DFT results

With HISS, we obtain for Pt2 Rh1 Ru3 (P3m1) a calculated Eg of 0.00 eV.
Calculations on Au1 Cr1 Rh6 (P4/mmm) with PBEsol+DMFT yield a calculated Eg of 0.00 eV.
Calculations on Co2 Ga1 Pt1 Sc4 (R3̄m) with TM yield a calculated Eg of 0.00 eV.
With PBEsol, we obtain for TlNO2 (P3121) (+2.4% biaxial strain in the (0001) plane, other dimensions held) a calculated Eg of 1.48 eV.
With LDA, we obtain for In1 Sc1 Se6 Zn3 (R3) a calculated Eg of 1.25 eV.
Calculations on AgVS2 (R3m) with LDA yield a calculated Eg of 0.00 eV.
With HSE06+D3(BJ), we obtain for C₂₀H₁₄F₄O₄ (P1̄) (pressurized to 0.5 GPa) a calculated Eg of 3.55 eV.
Calculations on AuS2Cl (C2221) (-1% uniaxial strain along [100]) with HSE06+D3 (remark: doubtful: the k-points may have missed a band edge, or a crossing of bands) yield a calculated Eg of 1.77 eV.
Calculations on Mg1 S4 Se2 Zn5 (P3m1) (pressurized to 1 GPa) with DD-r²SCANH yield a calculated Eg of 3.23 eV.
With LDA, we obtain for Al5 As3 Se3 (Pmm2) a calculated Eg of 1.22 eV.
With LDA, we obtain for Hg1 Pb1 Sn2 Te4 (P2/m) a calculated Eg of 0.00 eV.
With LDA, we obtain for Ga1 Sb1 Se2 Te1 (P3m1) a calculated Eg of 0.00 eV.
With PBEsol, we obtain for O1 Pb1 Ti3 (Cmcm) (in the Zr₃PbO lattice) a calculated Eg of 0.00 eV.
With r²SCAN+rVV10, we obtain for Nb2 Pd1 S6 (C2/m) (pressurized to 1 GPa) a calculated Eg of 0.00 eV.
With HSE06, we obtain for Al5 P4 Sb1 (R3m) (uniaxial strain ∥ [0001]: +1.5%, transverse dimensions constant) a calculated Eg of 0.54 eV.
With LDA, we obtain for Ta4Cr3C7 (R3) (spins up-up-down) (remark: doubtful) a calculated Eg of 0.00 eV.
Calculations on CaAu2GeS2Se2 (C2) (+2.4% biaxial strain in the (100) plane, other dimensions held) with PBE0 yield a calculated Eg of 2.62 eV.
Calculations on Nb1 S4 Ta1 (P3̄m1) with r²SCAN+D3(BJ) yield a calculated Eg of 0.00 eV.
With HSE06, we obtain for Au2 Pd1 (C2/m) a calculated Eg of 0.00 eV.
With optB88-vdW, we obtain for Si4 Ta3 V2 (P2₁/c) a calculated Eg of 0.00 eV.
Calculations on Cs2MgCdAg2S4 (C222) with PBEsol yield a calculated Eg of 2.26 eV.
Calculations on C2 Cu1 N3 (Pnma) with HSE06 yield a calculated Eg of 4.14 eV.
With HISS, we obtain for Sc1 Te1 (P6₃/mmc) (+1.5% biaxial (101̄0) strain at constant perpendicular cell length) a calculated Eg of 0.00 eV.
Calculations on Co3 V1 (P6₃/mmc) (-3% (101̄0) biaxial strain) with HSE06 yield a calculated Eg of 0.00 eV.
Calculations on HfRh5 (Cmmm) (-1% biaxial strain in the (001) plane) with HSE06 yield a calculated Eg of 0.00 eV.
Calculations on C₁₀H₁₀FeN₄O₁₀ (P1̄) (pressurized to 1.5 GPa) with mTASK yield a calculated Eg of 0.61 eV.
Calculations on K2 Mg1 S1 Se3 Zr1 (C2/m) (C2/m ordered phase, 44% dissimilar pairs) with M05 yield a calculated Eg of 2.66 eV.
With HSE06, we obtain for Co1 Fe6 Mn3 Ni6 (I4mm) (+3% uniaxial deformation along [001]) a calculated Eg of 0.00 eV.
Calculations on C₁₀H₈I₂N₂Pt (C2/c) (pressurized to 2 GPa) with HSE06+D3 yield a calculated Eg of 2.42 eV.
With HSE06, we obtain for Co2 Cr1 Mn1 Zr2 (Cmcm) (+3% biaxial (100) strain at constant perpendicular cell length) (remark: doubtful: it relaxed to a cell whose proportions differ from the given one's by over 8%) a calculated Eg of 0.00 eV.
With PBEsol, we obtain for Cd2 In1 Rh3 (P4/mmm) a calculated Eg of 0.00 eV.
With HSEsol, we obtain for Cu1 Hf5 Mn4 (P4/mmm) (+1.2% uniaxial deformation along [110]) a calculated Eg of 0.00 eV.